[PBEsol+D3(BJ)] In2GaN3 (P3m1) (remark: doubtful: it includes the strain energy of another functional's geometry): E_form = -0.2 eV per atom
[HSE06@PBE] GeSi2O6 (C222), +3% biaxial strain in the (001) plane: calculated min. direct gap = 6.559 eV
[DFT-PBE] InLi7O4 (C2/m): CBM effective mass = 0.65 m_0
[DFT-PBEsol] CdFeSeTe (R3m) (remark: not the ground state): E_form = 0.0 eV per atom
[DFT-PBEsol] Ga3NPAs (P3m1): electronic density of states near the Fermi level (within about 0.2 eV) = 0.092 states/eV per atom
[DFT-PBE] ordered K1.5Na0.5SO4 (P-3m1), at 10 GPa: CBM effective mass = 0.53 m_0
[PET-OMAD-S (machine-learned potential)] TiW3C2N2 (P3m1): atomic volume = 10 A^3/atom
[HSE06@PBE] dilithium hexafluorozirconate (P-31m): calculated electronic band gap = 9.4 eV